Simulation summary

the gas-phase dissociative ionization e⁻ + Hf(EtCp)(NMe2)3 → Hf(EtCp)(NMe2)2⁺ (rearranged) + NMe2 + 2 e⁻
functional: B2GP-PLYP-D3(BJ)//ωB97X-D3(BJ)
remark: not checked against measurements
reaction threshold energy from thermochemistry at 0 K: 8.77 eV

gas-phase ion-pair dissociation e⁻ + CCl₂I₂ → CClI₂⁺ + Cl⁻ + e⁻
functional: ωB97M-V//ωB97X-D3(BJ)
remark: not checked against measurements
reaction threshold energy from thermochemistry at 0 K: 6.93 eV

the gas-phase dissociative ionization e⁻ + InMe2(OSiH3) → InMe(OSiH3)⁺ + CH3 + 2 e⁻
functional: r2SCAN-D4//ωB97X-D3(BJ)
remark: not checked against measurements
reaction threshold energy from thermochemistry at 0 K: 9.21 eV

gas-phase dissociative electron attachment e⁻ + Si(iBu)F2 → Si(iBu)F⁻ + F
functional: ωB97M-V//ωB97X-D3(BJ)
remark: not checked against measurements
reaction threshold energy from thermochemistry at 0 K: 4.67 eV

gas-phase dissociative ionization e⁻ + SnMe3(SMe) → SnMe2(SMe)⁺ + CH3 + 2 e⁻
functional: B2GP-PLYP-D3(BJ)//ωB97X-D3(BJ)
remark: not checked against measurements
reaction threshold energy from thermochemistry at 0 K: 9.10 eV

gas-phase dissociative ionization e⁻ + ZrEtCl2 → ZrEtCl⁺ + Cl + 2 e⁻
functional: r2SCAN-D4//ωB97X-D3(BJ)
remark: not checked against measurements
reaction threshold energy from thermochemistry at 0 K: 11.73 eV

the gas-phase dissociative electron attachment e⁻ + PF4 → PF3 + F⁻
functional: B2GP-PLYP-D3(BJ)//ωB97X-D3(BJ)
remark: not checked against measurements
reaction threshold energy from thermochemistry at 0 K: -1.00 eV

the gas-phase dissociative ionization e⁻ + C2F5CH2OH → CF3CF2CH2O⁺ (rearranged) + H + 2 e⁻, parent molecule: 2,2,3,3,3-pentafluoro-1-propanol
functional: B2GP-PLYP-D3(BJ)//ωB97X-D3(BJ)
remark: this method's mean absolute error is over its lab check's limit
reaction threshold energy from thermochemistry at 0 K: 12.21 eV

gas-phase dissociative ionization e⁻ + MoCp(CO)2(NO) → Mo(CO)2(NO)⁺ + Cp + 2 e⁻
functional: B2GP-PLYP-D3(BJ)//ωB97X-D3(BJ)
remark: not checked against measurements
reaction threshold energy from thermochemistry at 0 K: 12.08 eV

the gas-phase dissociative ionization e⁻ + Rh(EtCp)(CO)2 → Rh(EtCp)(CO) + CO⁺ + 2 e⁻
functional: ωB97M-V//ωB97X-D3(BJ)
remark: not checked against measurements; a ground state's spin is unsure
reaction threshold energy from thermochemistry at 0 K: 16.32 eV

gas-phase dissociative electron attachment e⁻ + Si(OMe)3(O2CH) → Si(OMe)2(O2CH)⁻ (rearranged) + OCH3
functional: r2SCAN-D4//ωB97X-D3(BJ)
remark: not checked against measurements
reaction threshold energy from thermochemistry at 0 K: 3.11 eV

the gas-phase dissociative electron attachment e⁻ + BMe(NH2)2 → BMe(NH2) + NH2⁻
functional: ωB97M-V//ωB97X-D3(BJ)
remark: not checked against measurements
reaction threshold energy from thermochemistry at 0 K: 4.85 eV

the gas-phase ion-pair formation e⁻ + In(SH)2 → In(SH)⁺ + SH⁻ + e⁻
functional: B2GP-PLYP-D3(BJ)//ωB97X-D3(BJ)
remark: not checked against measurements
reaction threshold energy from thermochemistry at 0 K: 7.67 eV

gas-phase ion-pair process e⁻ + HfCl₃(OSiH₃) → HfCl₃⁺ + SiH₃O⁻ + e⁻
functional: PBE0-D3(BJ)//ωB97X-D3(BJ)
remark: not checked against measurements
reaction threshold energy from thermochemistry at 0 K: 10.62 eV

the gas-phase dissociative ionization e⁻ + GeH2(iBu) → GeH2⁺ (as loosely held pieces) + iBu + 2 e⁻
functional: r2SCAN-D4//ωB97X-D3(BJ)
remark: not checked against measurements
reaction threshold energy from thermochemistry at 0 K: 10.98 eV

the gas-phase dissociative ionization e⁻ + AsH(NH2) → AsH + NH2⁺ + 2 e⁻
functional: ωB97M-V//ωB97X-D3(BJ)
remark: not checked against measurements
reaction threshold energy from thermochemistry at 0 K: 13.87 eV

gas-phase dissociative ionization e⁻ + AlCl(NHtBu) → Al(NHtBu) + Cl⁺ + 2 e⁻
functional: r2SCAN-D4//ωB97X-D3(BJ)
remark: not checked against measurements
reaction threshold energy from thermochemistry at 0 K: 16.69 eV

gas-phase dissociative electron attachment e⁻ + WO2(NMe2) → WO2⁻ + NMe2
functional: CCSD(T)//ωB97X-D3(BJ)
remark: not checked against measurements; spin-contaminated
reaction threshold energy from thermochemistry at 0 K: 2.23 eV

gas-phase dissociative electron attachment e⁻ + SiCl3(OPh) → SiCl3⁻ + OPh
functional: ωB97M-V//ωB97X-D3(BJ)
remark: not checked against measurements
reaction threshold energy from thermochemistry at 0 K: 1.22 eV

gas-phase reaction e + FeH(CO)₄ → CO⁺ + FeH(CO)₃ + 2e
functional: ωB97M-V//ωB97X-D3(BJ)
remark: not checked against measurements
reaction threshold energy from thermochemistry at 0 K: 15.40 eV

gas-phase dissociative ionization e⁻ + SnMe3(tBu) → SnMe2(tBu)⁺ + CH3 + 2 e⁻
functional: B2GP-PLYP-D3(BJ)//ωB97X-D3(BJ)
remark: not checked against measurements
reaction threshold energy from thermochemistry at 0 K: 9.05 eV

electron attachment to an isolated Al(GeH₃)Cl₂ molecule with dissociation into neutral AlCl₂ and the GeH₃⁻ anion
functional: B2GP-PLYP-D3(BJ)//ωB97X-D3(BJ)
remark: not checked against measurements
reaction threshold energy from thermochemistry at 0 K: 1.44 eV

gas-phase ion-pair formation e⁻ + SnMe(NH2)2 → SnMe(NH2)⁺ + NH2⁻ + e⁻
functional: r2SCAN-D4//ωB97X-D3(BJ)
remark: not checked against measurements
reaction threshold energy from thermochemistry at 0 K: 8.99 eV

gas-phase ion-pair formation e⁻ + GaH(OMe)2 → Ga(OMe)2⁺ + H⁻ + e⁻
functional: ωB97M-V//ωB97X-D3(BJ)
remark: not checked against measurements
reaction threshold energy from thermochemistry at 0 K: 10.03 eV